Relaxed structures from a DFT study of an adlayer of Cp on Si/Ti-terminated Ti5Si3(0001)

They can include metastable forms and reference structures, such as a clean host or a free molecule. Learned potentials proposed many of the starting structures, and made any amorphous part.

A slab (C15H15Si36Ti54, net moment 1.3 μB), relaxed in rev-vdW-DF2 with the first 48 atoms held:
120
Lattice="12.894 0 0 -6.447 11.1665 0 0 0 27.5" pbc="T T F"
Si 6.447 0.807 6
Si 2.525 1.458 6
Si 10.369 1.458 6
Ti 0 1.858 6
Ti 4.838 2.793 6
Ti 8.056 2.793 6
Si 0 4.529 6
Si 3.922 5.18 6
Si 8.972 5.18 6
Ti 6.447 5.58 6
Ti -1.609 6.515 6
Ti 1.609 6.515 6
Si 6.447 8.251 6
Si -2.525 8.902 6
Si 2.525 8.902 6
Ti 0 9.303 6
Ti -4.838 10.237 6
Ti 4.838 10.237 6
Ti 4.298 0 7.276
Ti 8.596 0 7.276
Ti -2.149 3.722 7.276
Ti 2.149 3.722 7.276
Ti -4.298 7.444 7.276
Ti 4.298 7.444 7.276
Ti 1.609 0.929 8.552
Ti 11.285 0.929 8.552
Ti 6.447 1.864 8.552
Si 3.922 2.264 8.552
Si 8.972 2.264 8.552
Si 0 2.915 8.552
Ti 4.838 4.651 8.552
Ti 8.056 4.651 8.552
Ti 0 5.586 8.552
Si -2.525 5.987 8.552
Si 2.525 5.987 8.552
Si 6.447 6.637 8.552
Ti -1.609 8.373 8.552
Ti 1.609 8.373 8.552
Ti 6.447 9.308 8.552
Si -3.922 9.709 8.552
Si 3.922 9.709 8.552
Si 0 10.36 8.552
Ti 4.298 0 9.829
Ti 8.596 0 9.829
Ti -2.149 3.722 9.829
Ti 2.149 3.722 9.829
Ti -4.298 7.444 9.829
Ti 4.298 7.444 9.829
Ti 0.001 1.816 11.04
Ti 4.869 2.808 11.047
Ti 8.017 2.808 11.04
Ti 6.444 5.546 11.041
Ti -1.571 6.539 11.043
Ti 1.581 6.532 11.039
Ti -0.002 9.275 11.043
Ti -4.867 10.262 11.041
Ti 4.857 10.255 11.046
Si 6.441 0.772 11.104
Si 2.558 1.479 11.116
Si 10.329 1.478 11.149
Si 3.888 5.194 11.144
Si 2.556 8.925 11.116
Si -0.001 4.487 11.165
Si 9.008 5.203 11.157
Si 6.441 8.21 11.156
Si -2.559 8.924 11.158
Ti 4.296 0.014 12.507
Ti 8.562 0.004 12.5
Ti 2.154 3.711 12.513
Ti 10.735 3.715 12.511
Ti 4.271 7.441 12.501
Ti -4.303 7.454 12.506
Ti 1.522 0.885 13.487
Ti 6.437 1.956 13.482
Si -0.003 2.954 13.545
Si -2.57 5.964 13.54
Si 6.433 6.701 13.522
Ti 1.468 8.302 13.452
Si 3.82 9.67 13.535
Ti 11.328 0.898 13.602
Si 3.881 2.237 13.576
Si 8.989 2.242 13.554
Ti 4.867 4.621 13.612
Ti 8.006 4.629 13.609
Ti -0.018 5.631 13.638
Si 2.542 5.965 13.565
Ti -1.578 8.345 13.637
Ti 6.427 9.393 13.596
Si -3.896 9.701 13.552
Si -0.014 10.401 13.58
C 0.171 0.102 15.41
C 6.457 3.51 15.444
C 0.097 7.5 15.4
H 1.063 8.054 15.528
H 1.125 0.63 15.638
H 6.478 2.413 15.633
C 11.8 0.742 15.808
C 5.277 4.276 15.848
C 7.61 4.322 15.839
C 6.489 9.856 15.807
H 0.882 5.442 15.947
C 0.024 6.121 15.884
C -1.128 8.134 15.89
H 11.66 1.804 16.011
H 4.28 3.863 16.009
H 8.629 3.953 15.982
H -1.277 9.216 15.962
H 7.315 9.177 16.019
C 5.127 9.621 16.051
C 4.428 10.884 16.053
C 5.701 5.572 16.167
C 7.137 5.602 16.161
H 4.677 8.669 16.324
H 3.381 11.015 16.321
H 7.75 6.458 16.434
C -1.226 5.926 16.502
H 5.054 6.399 16.454
C -1.926 7.152 16.507
H -1.591 4.98 16.903
H -2.92 7.317 16.919

A slab (C15H15Si36Ti54, net moment 1.3 μB), relaxed in rev-vdW-DF2 with the first 48 atoms held:
120
Lattice="12.894 0 0 -6.447 11.1665 0 0 0 27.5" pbc="T T F"
Si 6.447 0.807 6
Si 2.525 1.458 6
Si 10.369 1.458 6
Ti 0 1.858 6
Ti 4.838 2.793 6
Ti 8.056 2.793 6
Si 0 4.529 6
Si 3.922 5.18 6
Si 8.972 5.18 6
Ti 6.447 5.58 6
Ti -1.609 6.515 6
Ti 1.609 6.515 6
Si 6.447 8.251 6
Si -2.525 8.902 6
Si 2.525 8.902 6
Ti 0 9.303 6
Ti -4.838 10.237 6
Ti 4.838 10.237 6
Ti 4.298 0 7.276
Ti 8.596 0 7.276
Ti -2.149 3.722 7.276
Ti 2.149 3.722 7.276
Ti -4.298 7.444 7.276
Ti 4.298 7.444 7.276
Ti 1.609 0.929 8.552
Ti 11.285 0.929 8.552
Ti 6.447 1.864 8.552
Si 3.922 2.264 8.552
Si 8.972 2.264 8.552
Si 0 2.915 8.552
Ti 4.838 4.651 8.552
Ti 8.056 4.651 8.552
Ti 0 5.586 8.552
Si -2.525 5.987 8.552
Si 2.525 5.987 8.552
Si 6.447 6.637 8.552
Ti -1.609 8.373 8.552
Ti 1.609 8.373 8.552
Ti 6.447 9.308 8.552
Si -3.922 9.709 8.552
Si 3.922 9.709 8.552
Si 0 10.36 8.552
Ti 4.298 0 9.829
Ti 8.596 0 9.829
Ti -2.149 3.722 9.829
Ti 2.149 3.722 9.829
Ti -4.298 7.444 9.829
Ti 4.298 7.444 9.829
Ti 4.863 2.815 11.043
Ti 8.03 2.818 11.043
Ti 6.452 5.545 11.044
Ti -1.578 6.56 11.041
Ti 1.574 6.56 11.037
Ti -4.882 10.262 11.035
Ti 4.881 10.266 11.042
Si 6.447 0.791 11.114
Si 2.567 1.472 11.111
Si 10.328 1.47 11.104
Ti -0.004 1.851 11.08
Si -0.005 4.525 11.146
Si 9.029 5.19 11.146
Si -2.577 8.933 11.116
Si 2.573 8.937 11.124
Ti -0.003 9.283 11.055
Si 3.863 5.189 11.18
Si 6.444 8.21 11.217
Ti -2.083 3.648 12.522
Ti 2.056 3.65 12.519
Ti 4.281 7.405 12.505
Ti 8.609 7.394 12.501
Ti -2.107 11.142 12.516
Ti 2.098 11.161 12.527
Ti 1.553 0.832 13.444
Ti -1.552 8.276 13.449
Ti 11.301 0.843 13.468
Si 3.845 2.206 13.527
Ti 7.941 4.577 13.482
Si -2.583 5.882 13.464
Si 2.565 5.889 13.457
Ti 1.537 8.278 13.452
Si -3.853 9.63 13.451
Si 3.834 9.636 13.457
Ti 6.443 1.902 13.604
Si 9.008 2.238 13.569
Ti 4.904 4.59 13.602
Si 6.445 6.668 13.553
Si -0.013 2.828 13.742
Si -0.004 10.298 13.684
Ti -0.004 5.673 13.946
Ti 6.438 9.396 13.901
C 6.608 3.813 15.431
H 1.308 0.595 15.626
H 7.551 4.37 15.636
C -0.744 7.118 15.604
C 0.694 7.143 15.597
H -1.372 8.031 15.643
H 1.288 8.079 15.637
C -5.739 10.83 15.581
C 5.715 10.816 15.592
H 11.545 0.569 15.652
C 6.521 2.402 15.829
C 5.328 4.416 15.826
H 7.367 1.74 16.014
H 5.15 5.478 16.001
C -1.151 5.812 16.041
C 1.149 5.852 16.033
C -5.294 9.529 15.996
C 5.3 9.506 16.009
C 5.175 2.125 16.098
C 4.438 3.363 16.093
H -4.26 9.225 16.134
H -2.175 5.479 16.186
H 2.186 5.565 16.178
C 6.46 8.728 16.235
H 4.274 9.184 16.156
C 0.013 5.046 16.284
H 4.762 1.153 16.363
H 3.386 3.459 16.358
H 6.477 7.686 16.547
H 0.03 4.007 16.605

A slab (C15H15Si36Ti54, net moment 1.2 μB), relaxed in rev-vdW-DF2 with the first 48 atoms held:
120
Lattice="12.894 0 0 -6.447 11.1665 0 0 0 27.5" pbc="T T F"
Si 6.447 0.807 6
Si 2.525 1.458 6
Si 10.369 1.458 6
Ti 0 1.858 6
Ti 4.838 2.793 6
Ti 8.056 2.793 6
Si 0 4.529 6
Si 3.922 5.18 6
Si 8.972 5.18 6
Ti 6.447 5.58 6
Ti -1.609 6.515 6
Ti 1.609 6.515 6
Si 6.447 8.251 6
Si -2.525 8.902 6
Si 2.525 8.902 6
Ti 0 9.303 6
Ti -4.838 10.237 6
Ti 4.838 10.237 6
Ti 4.298 0 7.276
Ti 8.596 0 7.276
Ti -2.149 3.722 7.276
Ti 2.149 3.722 7.276
Ti -4.298 7.444 7.276
Ti 4.298 7.444 7.276
Ti 1.609 0.929 8.552
Ti 11.285 0.929 8.552
Ti 6.447 1.864 8.552
Si 3.922 2.264 8.552
Si 8.972 2.264 8.552
Si 0 2.915 8.552
Ti 4.838 4.651 8.552
Ti 8.056 4.651 8.552
Ti 0 5.586 8.552
Si -2.525 5.987 8.552
Si 2.525 5.987 8.552
Si 6.447 6.637 8.552
Ti -1.609 8.373 8.552
Ti 1.609 8.373 8.552
Ti 6.447 9.308 8.552
Si -3.922 9.709 8.552
Si 3.922 9.709 8.552
Si 0 10.36 8.552
Ti 4.298 0 9.829
Ti 8.596 0 9.829
Ti -2.149 3.722 9.829
Ti 2.149 3.722 9.829
Ti -4.298 7.444 9.829
Ti 4.298 7.444 9.829
Ti -0.003 1.82 11.045
Ti 4.869 2.81 11.046
Ti 8.023 2.809 11.043
Ti 6.444 5.542 11.045
Ti -1.578 6.532 11.046
Ti 1.576 6.531 11.043
Ti -0.003 9.264 11.045
Ti -4.871 10.253 11.043
Ti 4.869 10.255 11.046
Si 6.44 0.766 11.142
Si 2.561 1.478 11.127
Si 10.33 1.471 11.145
Si -0.007 4.488 11.142
Si 3.883 5.193 11.145
Si 9.008 5.2 11.127
Si 6.44 8.21 11.142
Si -2.564 8.916 11.145
Si 2.561 8.922 11.127
Ti 2.126 3.717 12.505
Ti 10.733 3.703 12.505
Ti 4.286 7.426 12.505
Ti 8.573 7.439 12.505
Ti -2.161 11.148 12.506
Ti 2.126 11.161 12.505
Ti 1.492 0.858 13.472
Si 3.833 2.212 13.528
Ti 7.939 4.58 13.471
Si -2.614 5.934 13.528
Ti 1.492 8.302 13.471
Si 3.833 9.656 13.528
Ti 11.306 0.889 13.606
Ti 6.426 1.897 13.603
Si 8.987 2.238 13.56
Si -0.014 2.936 13.563
Ti 4.859 4.612 13.607
Ti -0.021 5.619 13.603
Si 2.54 5.96 13.56
Si 6.433 6.658 13.563
Ti -1.589 8.334 13.607
Ti 6.425 9.342 13.603
Si -3.908 9.682 13.56
Si -0.014 10.38 13.564
C 0.156 0.077 15.429
C 6.606 3.8 15.429
C 0.158 7.52 15.429
H 1.11 0.618 15.624
H 7.56 4.341 15.623
H 1.112 8.062 15.623
C 11.785 0.7 15.829
C 6.496 2.393 15.827
C 5.341 4.423 15.83
C 0.048 6.113 15.826
C -1.107 8.143 15.83
C 6.492 9.836 15.826
H 7.332 1.711 15.989
H 11.628 1.766 15.999
H 0.884 5.431 15.988
H 5.185 5.49 15.999
H -1.263 9.209 16
H 7.328 9.153 15.99
C 5.148 2.142 16.118
C 4.436 3.393 16.121
C -1.3 5.861 16.116
C -2.012 7.112 16.12
C 5.144 9.584 16.115
C 4.432 10.835 16.117
H 4.721 1.178 16.39
H 3.39 3.518 16.396
H -1.728 4.897 16.387
H -3.058 7.236 16.394
H 4.716 8.62 16.385
H 3.386 10.96 16.39

A slab (C15H15Si36Ti54, net moment 1.2 μB), relaxed in rev-vdW-DF2 with the first 48 atoms held:
120
Lattice="12.894 0 0 -6.447 11.1665 0 0 0 27.5" pbc="T T F"
Si 6.447 0.807 6
Si 2.525 1.458 6
Si 10.369 1.458 6
Ti 0 1.858 6
Ti 4.838 2.793 6
Ti 8.056 2.793 6
Si 0 4.529 6
Si 3.922 5.18 6
Si 8.972 5.18 6
Ti 6.447 5.58 6
Ti -1.609 6.515 6
Ti 1.609 6.515 6
Si 6.447 8.251 6
Si -2.525 8.902 6
Si 2.525 8.902 6
Ti 0 9.303 6
Ti -4.838 10.237 6
Ti 4.838 10.237 6
Ti 4.298 0 7.276
Ti 8.596 0 7.276
Ti -2.149 3.722 7.276
Ti 2.149 3.722 7.276
Ti -4.298 7.444 7.276
Ti 4.298 7.444 7.276
Ti 1.609 0.929 8.552
Ti 11.285 0.929 8.552
Ti 6.447 1.864 8.552
Si 3.922 2.264 8.552
Si 8.972 2.264 8.552
Si 0 2.915 8.552
Ti 4.838 4.651 8.552
Ti 8.056 4.651 8.552
Ti 0 5.586 8.552
Si -2.525 5.987 8.552
Si 2.525 5.987 8.552
Si 6.447 6.637 8.552
Ti -1.609 8.373 8.552
Ti 1.609 8.373 8.552
Ti 6.447 9.308 8.552
Si -3.922 9.709 8.552
Si 3.922 9.709 8.552
Si 0 10.36 8.552
Ti 4.298 0 9.829
Ti 8.596 0 9.829
Ti -2.149 3.722 9.829
Ti 2.149 3.722 9.829
Ti -4.298 7.444 9.829
Ti 4.298 7.444 9.829
Ti 4.874 2.808 11.043
Ti 8.023 2.804 11.043
Ti -1.589 6.54 11.049
Ti 1.581 6.545 11.046
Ti 0.002 9.26 11.035
Ti -4.879 10.267 11.034
Ti 4.876 10.27 11.043
Si 6.445 0.762 11.149
Si 2.562 1.486 11.107
Si 10.332 1.478 11.09
Ti -0.006 1.844 11.066
Si -0.005 4.517 11.112
Si 9.013 5.184 11.127
Ti 6.446 5.553 11.052
Si 2.574 8.929 11.143
Si 3.878 5.183 11.156
Si 6.44 8.216 11.205
Si -2.577 8.925 11.168
Ti 4.286 0 12.506
Ti 8.599 0.009 12.511
Ti -2.108 3.68 12.514
Ti 2.069 3.702 12.523
Ti 4.284 7.39 12.507
Ti 8.583 7.384 12.496
Ti 1.548 0.844 13.44
Si -3.875 9.627 13.446
Ti 11.296 0.846 13.458
Si 3.832 2.229 13.53
Ti 7.942 4.576 13.474
Si -2.595 5.91 13.538
Ti 1.486 8.301 13.476
Si 3.838 9.622 13.456
Si -0.003 10.391 13.545
Ti 6.435 1.917 13.603
Si 9.005 2.246 13.574
Ti 4.869 4.613 13.614
Ti -0.014 5.601 13.613
Si 2.536 5.948 13.567
Si 6.437 6.665 13.572
Ti -1.551 8.316 13.595
Si -0.02 2.843 13.703
Ti 6.434 9.402 13.91
C 6.605 3.815 15.43
C 0.154 7.539 15.429
H 11.486 0.554 15.65
H 1.249 0.652 15.616
H 7.557 4.36 15.623
H 1.094 8.101 15.63
C 5.683 10.82 15.592
C -5.773 10.871 15.572
C 6.5 2.406 15.829
C 5.337 4.434 15.833
C 0.074 6.13 15.833
C -1.126 8.137 15.825
H 7.339 1.729 15.999
H 0.924 5.472 16.015
H 5.171 5.498 16.003
H -1.303 9.201 15.99
C 5.303 9.502 16.019
C -5.292 9.585 15.995
C 5.152 2.15 16.115
C 4.434 3.398 16.115
C -1.27 5.849 16.115
C -2.009 7.085 16.111
H -4.249 9.318 16.136
C 6.484 8.756 16.246
H 4.287 9.152 16.172
H 4.728 1.184 16.385
H 3.387 3.517 16.388
H -1.677 4.877 16.389
H -3.059 7.181 16.381
H 6.527 7.717 16.565

A slab (C20H20Si36Ti54, net moment 1.2 μB), relaxed in rev-vdW-DF2 with the first 48 atoms held:
130
Lattice="12.894 0 0 -6.447 11.1665 0 0 0 27.5" pbc="T T F"
Si 6.447 0.807 6
Si 2.525 1.458 6
Si 10.369 1.458 6
Ti 0 1.858 6
Ti 4.838 2.793 6
Ti 8.056 2.793 6
Si 0 4.529 6
Si 3.922 5.18 6
Si 8.972 5.18 6
Ti 6.447 5.58 6
Ti -1.609 6.515 6
Ti 1.609 6.515 6
Si 6.447 8.251 6
Si -2.525 8.902 6
Si 2.525 8.902 6
Ti 0 9.303 6
Ti -4.838 10.237 6
Ti 4.838 10.237 6
Ti 4.298 0 7.276
Ti 8.596 0 7.276
Ti -2.149 3.722 7.276
Ti 2.149 3.722 7.276
Ti -4.298 7.444 7.276
Ti 4.298 7.444 7.276
Ti 1.609 0.929 8.552
Ti 11.285 0.929 8.552
Ti 6.447 1.864 8.552
Si 3.922 2.264 8.552
Si 8.972 2.264 8.552
Si 0 2.915 8.552
Ti 4.838 4.651 8.552
Ti 8.056 4.651 8.552
Ti 0 5.586 8.552
Si -2.525 5.987 8.552
Si 2.525 5.987 8.552
Si 6.447 6.637 8.552
Ti -1.609 8.373 8.552
Ti 1.609 8.373 8.552
Ti 6.447 9.308 8.552
Si -3.922 9.709 8.552
Si 3.922 9.709 8.552
Si 0 10.36 8.552
Ti 4.298 0 9.829
Ti 8.596 0 9.829
Ti -2.149 3.722 9.829
Ti 2.149 3.722 9.829
Ti -4.298 7.444 9.829
Ti 4.298 7.444 9.829
Ti -0.006 1.835 11.013
Ti 4.868 2.801 11.039
Ti 8.02 2.808 11.037
Ti 6.45 5.531 10.987
Ti 1.579 6.522 11.049
Ti -0.002 9.247 11.043
Si 10.33 1.482 11.146
Si -0.004 4.483 11.125
Si 3.898 5.192 11.128
Si 8.994 5.193 11.095
Ti -1.582 6.52 11.053
Si -2.556 8.908 11.128
Si 2.556 8.914 11.138
Ti -4.874 10.253 11.08
Ti 4.876 10.259 11.073
Si 6.444 0.743 11.177
Si 2.557 1.481 11.15
Si 6.446 8.2 11.233
Ti 2.15 3.749 12.488
Ti 10.718 3.752 12.486
Ti -4.264 7.425 12.498
Ti 4.263 7.428 12.499
Ti -2.197 11.117 12.515
Ti 2.178 11.135 12.518
Si 6.447 6.6 13.402
Si 3.842 2.213 13.501
Si 9.017 2.227 13.53
Si -0.014 3.003 13.477
Ti 7.979 4.566 13.466
Ti -0.006 5.698 13.482
Si -0.007 10.414 13.516
Ti 1.482 0.897 13.567
Ti 11.383 0.902 13.578
Ti 6.444 1.918 13.609
Ti 4.888 4.589 13.593
Si -2.562 5.956 13.608
Si 2.548 5.965 13.592
Ti -1.598 8.353 13.627
Ti 1.587 8.36 13.625
Si -3.955 9.675 13.626
Si 3.936 9.682 13.598
Ti 6.436 9.2 14.021
C 0.002 0.157 15.404
C 6.664 3.803 15.405
C 0.006 7.235 15.465
H 7.623 4.327 15.622
H 0.015 6.137 15.642
H 7.644 7.378 15.699
H 4.915 7.554 15.664
H 6.49 10.26 15.722
C 11.72 0.906 15.846
C 6.524 2.398 15.817
C 5.41 4.46 15.801
H 10.716 0.473 15.92
H 2.16 0.566 15.948
C 1.141 0.959 15.855
C -1.164 8.013 15.869
C 1.167 8.032 15.863
H 7.345 1.706 16.011
H 5.298 5.522 16.022
H -2.17 7.615 16.015
H 2.18 7.65 16.005
C 5.165 2.181 16.087
C 4.481 3.45 16.081
C 7.036 8.122 16.212
C 5.6 8.187 16.226
C -0.725 9.3 16.205
C 0.71 9.313 16.201
H 4.71 1.235 16.375
C -0.756 2.123 16.406
C 0.659 2.151 16.42
H 3.44 3.598 16.36
H -1.364 10.13 16.497
H 1.336 10.157 16.487
H -1.413 2.918 16.756
H 1.268 2.973 16.793
C 7.501 8.922 17.298
C 5.225 9.024 17.31
H -4.345 9.093 17.547
H 4.202 9.295 17.573
C 6.391 9.458 17.969
H 6.426 10.145 18.814

A slab (C20H20Si36Ti54, net moment 1.3 μB), relaxed in rev-vdW-DF2 with the first 48 atoms held:
130
Lattice="12.894 0 0 -6.447 11.1665 0 0 0 27.5" pbc="T T F"
Si 6.447 0.807 6
Si 2.525 1.458 6
Si 10.369 1.458 6
Ti 0 1.858 6
Ti 4.838 2.793 6
Ti 8.056 2.793 6
Si 0 4.529 6
Si 3.922 5.18 6
Si 8.972 5.18 6
Ti 6.447 5.58 6
Ti -1.609 6.515 6
Ti 1.609 6.515 6
Si 6.447 8.251 6
Si -2.525 8.902 6
Si 2.525 8.902 6
Ti 0 9.303 6
Ti -4.838 10.237 6
Ti 4.838 10.237 6
Ti 4.298 0 7.276
Ti 8.596 0 7.276
Ti -2.149 3.722 7.276
Ti 2.149 3.722 7.276
Ti -4.298 7.444 7.276
Ti 4.298 7.444 7.276
Ti 1.609 0.929 8.552
Ti 11.285 0.929 8.552
Ti 6.447 1.864 8.552
Si 3.922 2.264 8.552
Si 8.972 2.264 8.552
Si 0 2.915 8.552
Ti 4.838 4.651 8.552
Ti 8.056 4.651 8.552
Ti 0 5.586 8.552
Si -2.525 5.987 8.552
Si 2.525 5.987 8.552
Si 6.447 6.637 8.552
Ti -1.609 8.373 8.552
Ti 1.609 8.373 8.552
Ti 6.447 9.308 8.552
Si -3.922 9.709 8.552
Si 3.922 9.709 8.552
Si 0 10.36 8.552
Ti 4.298 0 9.829
Ti 8.596 0 9.829
Ti -2.149 3.722 9.829
Ti 2.149 3.722 9.829
Ti -4.298 7.444 9.829
Ti 4.298 7.444 9.829
Ti 1.595 6.532 10.999
Ti -1.574 6.556 11.024
Ti -4.896 10.287 11.036
Ti 4.865 10.271 11.043
Si 6.442 0.756 11.115
Si 2.541 1.487 11.051
Si 10.345 1.481 11.079
Ti -0.002 1.852 11.059
Ti 4.877 2.814 11.066
Ti 8.029 2.811 11.054
Si 0.006 4.521 11.08
Ti 6.451 5.536 11.112
Si 6.437 8.236 11.139
Ti -0.008 9.263 11.052
Si 3.876 5.193 11.207
Si 9.023 5.205 11.152
Si -2.602 8.945 11.211
Si 2.573 8.917 11.178
Ti 8.627 0.017 12.473
Ti 4.238 0.132 12.522
Ti -2.082 3.707 12.5
Ti 2.108 3.666 12.519
Ti 4.362 7.405 12.515
Ti 8.469 7.397 12.544
Ti 1.58 0.897 13.438
Ti 11.354 0.857 13.417
Ti 6.477 2.025 13.406
Si 2.492 5.992 13.426
Si -3.863 9.651 13.428
Ti -0.046 5.7 13.45
Si -2.576 5.979 13.495
Si 3.852 9.632 13.468
Si -0.02 10.52 13.485
Si 9.085 2.21 13.562
Ti 8.072 4.598 13.56
Ti -1.532 8.347 13.606
Ti 1.449 8.345 13.582
Si 3.963 2.358 13.693
Si 0.001 2.896 13.701
Si 6.388 6.517 13.727
Ti 6.451 9.423 13.952
Ti 4.58 4.753 14.392
C -0.057 7.26 15.349
C 7.979 2.733 15.437
H 6.925 2.374 15.5
H 1.389 0.675 15.584
H 11.636 0.721 15.585
H -0.047 6.17 15.587
C -5.681 10.922 15.55
C 5.772 10.947 15.56
H 7.665 4.959 15.767
C -1.248 8.029 15.783
C 1.11 8.078 15.761
C 8.326 4.09 15.852
H 9.023 0.802 15.988
C 9.033 1.89 16.026
H -2.227 7.609 16.017
C -0.818 9.343 16.036
C 0.619 9.372 16.023
C -5.27 9.632 16.03
H 2.021 5.291 16.105
H 2.082 7.694 16.065
C 5.323 9.674 16.052
C 3.076 5.085 16.247
H 4.032 7.118 16.244
H -4.245 9.305 16.178
H 4.286 9.397 16.225
C 6.461 8.881 16.32
H -1.45 10.185 16.316
H 1.216 10.23 16.327
H 3.09 2.86 16.404
C 3.64 3.796 16.402
C 4.122 6.041 16.35
C 5.036 3.952 16.618
C 9.528 4.049 16.561
C 5.328 5.338 16.594
C 9.949 2.705 16.685
H 6.449 7.861 16.692
H 5.736 3.156 16.849
H 6.294 5.787 16.798
H -2.834 4.92 16.942
H 10.86 2.372 17.181

A slab (C20H20Si36Ti54, net moment 1.2 μB), relaxed in rev-vdW-DF2 with the first 48 atoms held:
130
Lattice="12.894 0 0 -6.447 11.1665 0 0 0 27.5" pbc="T T F"
Si 6.447 0.807 6
Si 2.525 1.458 6
Si 10.369 1.458 6
Ti 0 1.858 6
Ti 4.838 2.793 6
Ti 8.056 2.793 6
Si 0 4.529 6
Si 3.922 5.18 6
Si 8.972 5.18 6
Ti 6.447 5.58 6
Ti -1.609 6.515 6
Ti 1.609 6.515 6
Si 6.447 8.251 6
Si -2.525 8.902 6
Si 2.525 8.902 6
Ti 0 9.303 6
Ti -4.838 10.237 6
Ti 4.838 10.237 6
Ti 4.298 0 7.276
Ti 8.596 0 7.276
Ti -2.149 3.722 7.276
Ti 2.149 3.722 7.276
Ti -4.298 7.444 7.276
Ti 4.298 7.444 7.276
Ti 1.609 0.929 8.552
Ti 11.285 0.929 8.552
Ti 6.447 1.864 8.552
Si 3.922 2.264 8.552
Si 8.972 2.264 8.552
Si 0 2.915 8.552
Ti 4.838 4.651 8.552
Ti 8.056 4.651 8.552
Ti 0 5.586 8.552
Si -2.525 5.987 8.552
Si 2.525 5.987 8.552
Si 6.447 6.637 8.552
Ti -1.609 8.373 8.552
Ti 1.609 8.373 8.552
Ti 6.447 9.308 8.552
Si -3.922 9.709 8.552
Si 3.922 9.709 8.552
Si 0 10.36 8.552
Ti 4.298 0 9.829
Ti 8.596 0 9.829
Ti -2.149 3.722 9.829
Ti 2.149 3.722 9.829
Ti -4.298 7.444 9.829
Ti 4.298 7.444 9.829
Ti 4.856 2.813 11.016
Ti -1.567 6.539 10.987
Ti 1.584 6.547 11.036
Ti 0.014 9.267 11.04
Ti -4.864 10.256 11.046
Ti 4.889 10.266 11.04
Si 10.348 1.482 11.124
Ti 0.006 1.833 11.053
Ti 8.026 2.821 11.081
Si 0.004 4.499 11.107
Si 3.887 5.207 11.147
Ti 6.449 5.543 11.076
Si 6.452 8.219 11.101
Si -2.546 8.921 11.132
Si 6.447 0.768 11.155
Si 2.562 1.484 11.156
Si 9.014 5.212 11.225
Si 2.58 8.939 11.176
Ti 8.629 0.07 12.519
Ti -2.127 3.715 12.49
Ti 2.131 3.743 12.49
Ti -4.31 7.489 12.493
Ti 4.357 7.451 12.518
Ti -2.162 11.157 12.492
Si -2.491 6.021 13.402
Si 3.865 2.245 13.486
Ti 0.042 5.73 13.452
Si 2.591 5.983 13.528
Ti 6.455 9.407 13.491
Si 3.897 9.702 13.537
Si 0.017 10.461 13.498
Ti 1.551 0.914 13.607
Ti 11.318 0.931 13.612
Ti 6.423 1.994 13.574
Si 8.987 2.317 13.626
Si 0.003 3.011 13.573
Ti 4.924 4.597 13.585
Si 6.479 6.662 13.613
Ti -1.531 8.378 13.598
Ti 1.588 8.367 13.618
Si -3.889 9.702 13.585
Ti 8.141 4.727 14.013
C 6.327 3.65 15.386
C 0.036 7.238 15.41
C 6.449 10.96 15.429
H 0.04 6.14 15.604
H 6.466 9.867 15.643
H 7.28 4.132 15.703
H -2.578 4.627 15.698
H 8.792 6.891 15.663
C 1.161 0.606 15.823
C 11.715 0.568 15.831
C -1.144 8.015 15.809
C 1.195 8.036 15.825
H 7.047 1.571 15.926
C 6.201 2.268 15.862
C 5.111 4.31 15.864
H 4.994 5.399 15.921
H 2.169 0.232 16.008
H 10.719 0.161 16.013
H -2.133 7.6 16.009
H 2.203 7.653 15.996
C -0.754 1.874 16.102
C 0.689 1.899 16.091
C -0.706 9.311 16.114
C 0.733 9.325 16.122
C 9.366 4.771 16.211
C 8.587 5.98 16.222
H -1.39 2.709 16.393
H 1.297 2.758 16.365
H -1.341 10.148 16.398
H 1.349 10.175 16.414
C 4.962 2.118 16.506
C 4.295 3.363 16.502
H 4.572 1.193 16.93
H 3.312 3.563 16.923
C 8.906 3.968 17.298
C 7.671 5.883 17.3
H 9.275 2.974 17.549
H 6.921 6.631 17.558
C 7.88 4.658 17.963
H 7.301 4.281 18.804
